Formula; Space group; System; Functional; Result
Pd2AsTe3; P-3m1; -; DFT (PBEsol); bulk modulus B_0 72 GPa
SrPbMgH6; P3m1; [0001]–[1-100] shear strain: +2.4%; r2SCAN meta-GGA; "lowest photon energy hν with α ≥ 10 μm⁻¹ 3.219 eV; reflectivity at 589 nm 22.45 %; optical constant n at 589 nm 2.801; extinction coefficient at 589 nm 0.000; optical constant n at 193 nm 1.466; extinction coefficient at 193 nm 1.540"
Ti2FeIr2PdZnGa; I2_12_12_1; -; r2SCAN meta-GGA; mean atomic volume 13.9 Å³/atom
CdSiO3; R-3; constrained to the ZnSiO3 lattice; DFT (PBEsol); "elastic stiffness coefficient c33 348.9 GPa; elastic stiffness coefficient c44 70.41 GPa; ν_H 0.373; longitudinal sound velocity v_l (polycrystalline) 8.051 km s⁻¹; aggregate shear-wave velocity V_S 3.623 km s⁻¹; θ_D from the mean sound velocity 584.1 K"
Fe3SnSe2; P6_3/mmc; -; rVV10; "elastic stiffness coefficient c44 12.32 GPa; ν_H 0.332"
KZn2I5; C2; -; DFT (PBEsol); conduction-band effective mass 0.32 m_0
Na3LiGa4C4; P-6m2; -; PET-OMAD-S (machine-learned potential); bulk modulus B_0 72 GPa
Ca5Ga4Pb; P4/mmm; -; HSE06 hybrid DFT; formation energy -0.44 eV atom⁻¹